Relaxed structures from a DFT study of perovskite BaTiO3 with 1 La for Ba and 1 Li for Ba in 8 formula units; lowest arrangement found, stress-free

They can include metastable forms, forms that only their symmetry keeps from distorting, and reference structures, such as a clean host or a free molecule. Many lattices were held, and may come from another functional. Learned potentials proposed many of the starting structures, and made any amorphous part.

A crystal, started in the perovskite structure (Ba6LaLiTi8O24), loosely relaxed in PBEsol with the lattice free:
{"group": "Cm", "cell": {"a": 11.099, "b": 11.098, "c": 8.097, "beta": 90.05}, "sites": [["Ba", "2a", 0.4952, 0.5, 0.5072], ["Ba", "2a", 0.4955, 0.5, 0.0076], ["Ba", "4b", 0.2454, 0.2501, 0.5055], ["Ba", "4b", 0.2456, 0.25, 0.0073], ["La", "2a", 0.495, 0, 0.5372], ["Li", "2a", 0.4952, 0, 0.1334], ["O", "2a", 0.2367, 0.5, 0.4892], ["O", "2a", 0.2444, 0, 0.9917], ["O", "2a", 0.2476, 0.5, 0.9916], ["O", "2a", 0.2555, 0, 0.4894], ["O", "4b", 0.1174, 0.379, 0.2423], ["O", "4b", 0.1182, 0.3776, 0.7347], ["O", "4b", 0.122, 0.1261, 0.7454], ["O", "4b", 0.1231, 0.1263, 0.2493], ["O", "4b", 0.3697, 0.3738, 0.7453], ["O", "4b", 0.3701, 0.3733, 0.2492], ["O", "4b", 0.3734, 0.1224, 0.7348], ["O", "4b", 0.3757, 0.1207, 0.2427], ["O", "4b", 0.4959, 0.2516, 0.9916], ["O", "4b", 0.4959, 0.2406, 0.4893], ["Ti", "2a", 0.2411, 0.5, 0.2618], ["Ti", "2a", 0.2433, 0.5, 0.769], ["Ti", "2a", 0.2474, 0, 0.2621], ["Ti", "2a", 0.2475, 0, 0.7692], ["Ti", "4b", 0.4943, 0.2469, 0.2619], ["Ti", "4b", 0.4955, 0.2479, 0.7691]]}

A crystal, started in the perovskite structure (Ba6LaLiTi8O24), loosely relaxed in PBEsol with the lattice free:
{"group": "Cm", "cell": {"a": 11.271, "b": 11.197, "c": 7.881, "beta": 90.29}, "sites": [["Ba", "2a", 0.4966, 0, 0.5024], ["Ba", "2a", 0.4977, 0.5, 0.5037], ["Ba", "4b", 0.2473, 0.2493, 0.0005], ["Ba", "4b", 0.2489, 0.2495, 0.5017], ["La", "2a", 0.4879, 0, 0.0013], ["Li", "2a", 0.4326, 0.5, 0.0536], ["O", "2a", 0.2544, 0, 0.496], ["O", "2a", 0.2553, 0.5, 0.9979], ["O", "2a", 0.2556, 0.5, 0.4948], ["O", "2a", 0.2671, 0, 0.9968], ["O", "4b", 0.0026, 0.2499, 0.4936], ["O", "4b", 0.006, 0.2629, 0.9965], ["O", "4b", 0.1282, 0.3786, 0.2427], ["O", "4b", 0.1298, 0.3789, 0.7512], ["O", "4b", 0.1315, 0.1255, 0.2471], ["O", "4b", 0.1322, 0.1261, 0.7466], ["O", "4b", 0.3797, 0.3718, 0.7509], ["O", "4b", 0.3821, 0.3759, 0.2378], ["O", "4b", 0.3841, 0.1234, 0.2396], ["O", "4b", 0.3843, 0.1226, 0.7544], ["Ti", "2a", 0.2387, 0, 0.2497], ["Ti", "2a", 0.2397, 0, 0.755], ["Ti", "2a", 0.2398, 0.5, 0.2555], ["Ti", "2a", 0.2436, 0.5, 0.7594], ["Ti", "4b", 0.4934, 0.2534, 0.2514], ["Ti", "4b", 0.4935, 0.2537, 0.7598]]}

A crystal, started in the perovskite structure (Ba6LaLiTi8O24), relaxed in PBEsol with the lattice free:
{"group": "P4mm", "cell": {"a": 7.85, "c": 8.078}, "sites": [["Ba", "1a", 0, 0, 0.4789], ["Ba", "1b", 0.5, 0.5, 0.4902], ["Ba", "2c", 0, 0.5, 0.4904], ["Ba", "2c", 0, 0.5, 0.9935], ["La", "1b", 0.5, 0.5, 0.9873], ["Li", "1a", 0, 0, 0.8631], ["O", "4d", 0.2489, 0.2489, 0.5107], ["O", "4d", 0.265, 0.265, 0.0043], ["O", "4e", 0, 0.2451, 0.7598], ["O", "4e", 0, 0.255, 0.2501], ["O", "4f", 0.2544, 0.5, 0.2499], ["O", "4f", 0.2548, 0.5, 0.7579], ["Ti", "4d", 0.2482, 0.2482, 0.2286], ["Ti", "4d", 0.2484, 0.2484, 0.7384]]}

A crystal, started in the perovskite structure (Ba6LaLiTi8O24), relaxed in r2SCAN+rVV10 with the lattice free:
{"group": "P4mm", "cell": {"a": 7.874, "c": 8.106}, "sites": [["Ba", "1a", 0, 0, 0.4805], ["Ba", "1b", 0.5, 0.5, 0.4907], ["Ba", "2c", 0, 0.5, 0.4911], ["Ba", "2c", 0, 0.5, 0.9936], ["La", "1b", 0.5, 0.5, 0.9895], ["Li", "1a", 0, 0, 0.865], ["O", "4d", 0.249, 0.249, 0.5117], ["O", "4d", 0.2637, 0.2637, 0.0045], ["O", "4e", 0, 0.2446, 0.7594], ["O", "4e", 0, 0.2546, 0.2497], ["O", "4f", 0.2545, 0.5, 0.2484], ["O", "4f", 0.2545, 0.5, 0.7581], ["Ti", "4d", 0.2476, 0.2476, 0.2278], ["Ti", "4d", 0.2483, 0.2483, 0.7384]]}

A crystal, started in the perovskite structure (Ba6LaLiTi8O24), relaxed in LDA with the lattice free:
{"group": "P4mm", "cell": {"a": 7.801, "c": 7.93}, "sites": [["Ba", "1a", 0, 0, 0.4813], ["Ba", "1b", 0.5, 0.5, 0.4924], ["Ba", "2c", 0, 0.5, 0.4927], ["Ba", "2c", 0, 0.5, 0.9947], ["La", "1b", 0.5, 0.5, 0.9938], ["Li", "1a", 0, 0, 0.8649], ["O", "4d", 0.2489, 0.2489, 0.5068], ["O", "4d", 0.265, 0.265, 0.0022], ["O", "4e", 0, 0.2446, 0.759], ["O", "4e", 0, 0.2552, 0.2497], ["O", "4f", 0.254, 0.5, 0.7557], ["O", "4f", 0.2553, 0.5, 0.2484], ["Ti", "4d", 0.2478, 0.2478, 0.2323], ["Ti", "4d", 0.2486, 0.2486, 0.7407]]}
